Calculated properties

r2SCAN run on Nb1 Ni1 Si2 Zr1 [C2/m] finished: mean Bader charge (Zr) = 1.42 e, mean Bader charge (Nb) = 0.96 e, mean Bader charge (Ni) = -0.78 e, mean Bader charge (Si) = -0.80 e
r2SCAN run on B2 Ir7 Sc3 [Cmmm] finished: mean Bader charge (Sc) = 1.69 e, mean Bader charge (Ir) = -0.76 e, mean Bader charge (B) = 0.13 e
r2SCAN run on ordered Ba1.5Sr3.5Ga2 [C2/m] finished: mean Bader charge (Ba) = 0.98 e, mean Bader charge (Sr) = 1.01 e, mean Bader charge (Ga) = -2.46 e
r2SCAN run on ordered Mg2In2.5Al0.5 [P4/m] finished: mean Bader charge (Mg) = 1.44 e, mean Bader charge (In) = -0.94 e, mean Bader charge (Al) = -1.05 e